* a-InGaZnO4 model prepared by cooling at 3 K/ps, H atom (neighbours Zn at 1.81 Å (which has 4 O), Zn at 1.88 Å (4 O); nearest O at 2.45 and 2.47 Å) with the most spin in its sphere at interstitial H (charge 0; as H on metal; nearest metals Zn at 1.8 Å, Zn at 1.9 Å, In at 2.5 Å, Ga at 2.8 Å and Zn at 3.4 Å): HSE06 on r2SCAN geometries (remark: a learned potential made the glass; the structure isn't a minimum in HSE06; this form is never the stable one in HSE06) isotropic ¹H hyperfine coupling 938 MHz, principal ¹H hyperfine value (smallest in size) 936 MHz, principal ¹H hyperfine value (middle in size) 938 MHz, principal ¹H hyperfine value (largest in size) 940 MHz